First-principles data

Formula, Case, Functional, Remark, Arrhenius activation energy of the reaction from the adsorbed state (400 °C) [eV], Log10 of the rate constant of the reaction from the adsorbed state in s⁻¹ (400 °C), Log10 of the reverse rate constant in s⁻¹ (400 °C), Log10 of the reaction probability per collision (400 °C)
amorphous SiO2 surface with an OH density of 4.1 nm⁻², "reaction O-H* + MoOF4 → O-MoOF3* + HF at a full inhibitor layer of bis(dimethylamino)dimethylsilane (bound by SiMe2(NMe2)2 + H* → SiC4H12N* + C2H7N; 2.1 per nm²), 1.45 nm² supercell, gas pressure 10 Pa", transition-state theory on HSE06-D3(BJ)//r2SCAN+rVV10, not checked against measurements; one patch of a glass that a learned potential made; the slab has a lower form; with estimated vibrations, 1.28, 3.6, 10.8, -7.3